rhombohedral Pb$_3$Se$_2$Sn$_2$Te$_3$ [R3m] / PBEsol / volume 30.4 Å³/atom
tetragonal AlInLa$_2$Mg$_4$O$_2$ [I4/mmm] / r2SCAN (remark: without LO-TO splitting) / highest zone-center phonon frequency 437 cm-1